First-principles data

Calculations on the point defect Cl_Se (site 3 of 3) in ordered CuTe0.5Se0.5 (P3m1, no. 156) (dopant: Cl, 16.7%) with DFT (LDA) yield a unit-cell parameter a of 3.925 Å, a unit cell dimension c of 18.52 Å, a mean distance between the dopant and its 4 nearest neighbours of 2.589 Å and a ΔV/V (per-atom volumes) of 1.858 %.